Compound & Space group & Method & Formation enthalpy [eV per atom] \\
\hline
cubic Au$_{3}$Ge & Pm$\bar{3}$m, No. 221 & PET-OMAD-S (machine-learned potential) & 0.1 \\